At the DFT (PBEsol) level, Pt₂Ge₃ in P3̄m1 shows a volume of 17.6 Å³ per atom.
According to SevenNet-0+D3(BJ) (machine-learned potential), ZrP₂O₆F₂ in P3̄m1 has a volume of 13.7 Å³ per atom.
At the hybrid DFT (HSE06) level, Zr₈Cr in I4/mmm shows a formation energy of 0.31 eV per atom.
At the DFT (PBEsol) level, gamma′-TiCo₃ (+2.4% strain along [111], no Poisson relaxation) shows a mean Fermi velocity of 2.389 10⁵ m/s, a largest spin moment on one atom of 1.135 μB and an energy relative to the unstrained cell of 7.456 meV/atom.